r2SCAN meta-GGA predicts that GeSb2Te [R-3m] has a density of 5.86 g/cm³ and a cohesive energy of 2.82 eV/atom. r2SCAN meta-GGA gives Zr2TiGeO8 [I-42m] a density of 5.73 g/cm³, an energy above competing phases of 93 meV/atom and a cohesive energy of 6.63 eV/atom. r2SCAN+rVV10 gives SbS₂ [C2/m] a density of 4.30 g/cm³, an energy above competing phases of 7 meV/atom and a cohesive energy of 3.24 eV/atom. r2SCAN meta-GGA gives ScZr₄Si₃ [I4/mcm] a density of 5.34 g/cm³, a cohesive energy of 5.91 eV/atom and a states at Fermi level of 0.751 per eV per atom. r2SCAN meta-GGA gives RbMnN₂ [Fd3̄m] a density of 4.44 g/cm³, an energy above competing phases of 25 meV/atom, a cohesive energy of 3.73 eV/atom and a states at Fermi level of 0.43 per eV per atom. r2SCAN meta-GGA predicts that In₂SnSe₄ [P3̄m1] has a density of 5.19 g/cm³, an energy above competing phases of 55 meV/atom and a cohesive energy of 3.16 eV/atom. r2SCAN meta-GGA predicts that NdLuSc₂O₆ [Ibca] has a density of 6.12 g/cm³ and an energy above competing phases of 91 meV/atom. r2SCAN meta-GGA predicts that Os₂TaAl [Fm3̄m] has a density of 16.49 g/cm³, an energy above competing phases of -185 meV/atom, a cohesive energy of 7.60 eV/atom and a states at Fermi level of 0.03 per eV per atom. r2SCAN meta-GGA predicts that PtGeO4 [I41md] has a density of 9.08 g/cm³, an energy above competing phases of 1 meV/atom and a cohesive energy of 4.71 eV/atom. r2SCAN meta-GGA predicts that MnFe3Ge6 [P-4c2] has a density of 7.59 g/cm³, an energy above competing phases of 174 meV/atom, a cohesive energy of 3.94 eV/atom and a states at Fermi level of 0.48 per eV per atom. r2SCAN meta-GGA gives CaAlO(BO₃) [C2/c] a density of 2.60 g/cm³, an energy above competing phases of 11 meV/atom and a cohesive energy of 6.46 eV/atom. r2SCAN+rVV10 predicts that MgSb₂ [I4₁22] has a density of 4.83 g/cm³, an energy above competing phases of 34 meV/atom and a cohesive energy of 2.71 eV/atom. r2SCAN+U+rVV10 gives MgMoF₆ [R3̄] a density of 3.87 g/cm³ and an energy above competing phases of -33 meV/atom. r2SCAN meta-GGA predicts that ThIr₃B₂ [P6/mmm] has a density of 16.49 g/cm³, an energy above competing phases of 23 meV/atom, a cohesive energy of 7.36 eV/atom and a states at Fermi level of 0.31 per eV per atom. r2SCAN meta-GGA gives La₃Pd₈Sb₄ [Fm3̄m] a density of 9.43 g/cm³, an energy above competing phases of 54 meV/atom, a cohesive energy of 4.53 eV/atom and a states at Fermi level of 0.66 per eV per atom. r2SCAN meta-GGA gives MgBe₂Sc₂Ti₂O₁₀ [P2₁/c] a density of 3.76 g/cm³, an energy above competing phases of 6 meV/atom and a cohesive energy of 6.62 eV/atom. r2SCAN+rVV10 predicts that BiCdO₂F [Pnma] has a density of 7.66 g/cm³, an energy above competing phases of 55 meV/atom and a cohesive energy of 3.77 eV/atom. r2SCAN meta-GGA predicts that LiLaAl₄Si₄ [P3̄m1] has a density of 2.97 g/cm³, an energy above competing phases of 45 meV/atom, a cohesive energy of 4.12 eV/atom and a states at Fermi level of 0.18 per eV per atom. r2SCAN+rVV10 predicts that Sc4Mg4O3 [F-43m] has a density of 2.53 g/cm³, an energy above competing phases of 320 meV/atom, a cohesive energy of 4.45 eV/atom and a states at Fermi level of 0.66 per eV per atom. r2SCAN meta-GGA predicts that Ba₃Au₄Al₄ [Immm] has a density of 7.63 g/cm³, an energy above competing phases of 76 meV/atom, a cohesive energy of 3.72 eV/atom and a states at Fermi level of 0.64 per eV per atom. r2SCAN+rVV10 predicts that Sn₃TeSe₂ [P2₁/c] has a density of 6.11 g/cm³, an energy above competing phases of 16 meV/atom and a cohesive energy of 3.45 eV/atom. r2SCAN meta-GGA predicts that TaVRe [Imma] has a density of 14.86 g/cm³, an energy above competing phases of 88 meV/atom, a cohesive energy of 7.05 eV/atom and a states at Fermi level of 0.76 per eV per atom. r2SCAN meta-GGA predicts that Mg₆SnO₃ [P3̄m1] has a density of 3.58 g/cm³, an energy above competing phases of 212 meV/atom, a cohesive energy of 3.85 eV/atom and a states at Fermi level of 0.16 per eV per atom. rev-vdW-DF2 gives BiSbB₃N₃ [P3] a density of 4.70 g/cm³ and an energy above competing phases of 53 meV/atom. r2SCAN meta-GGA gives Fe2Rh [I4/mmm] a density of 9.24 g/cm³, an energy above competing phases of 3 meV/atom, a cohesive energy of 5.12 eV/atom and a states at Fermi level of 0.50 per eV per atom. r2SCAN meta-GGA predicts that Zr3O4 [I-4m2] has a density of 6.55 g/cm³, a cohesive energy of 7.02 eV/atom and a states at Fermi level of 0.484 per eV per atom. rev-vdW-DF2 gives Ge2Te3 [P63/mmc] a density of 6.25 g/cm³, an energy above competing phases of 44 meV/atom and a states at Fermi level of 0.45 per eV per atom. GGA-PBEsol predicts that Zr9S2 [P21/c] has a density of 6.74 g/cm³, an energy above competing phases of 61 meV/atom and a states at Fermi level of 0.96 per eV per atom. r2SCAN meta-GGA gives Sc₃Se₂S₂ [C2/m] a density of 3.97 g/cm³, an energy above competing phases of 2 meV/atom and a states at Fermi level of 0.29 per eV per atom. r2SCAN meta-GGA predicts that BeHg₆ [R3̄] has a density of 12.19 g/cm³, an energy above competing phases of 141 meV/atom, a cohesive energy of 0.80 eV/atom and a states at Fermi level of 0.32 per eV per atom. r2SCAN+U+rVV10 gives Cr₃VO₆ [R32] a density of 5.16 g/cm³ and an energy above competing phases of 6 meV/atom. r2SCAN+D4 predicts that WSiP3 [P-3m1] has a density of 5.67 g/cm³ and an energy above competing phases of -1 meV/atom.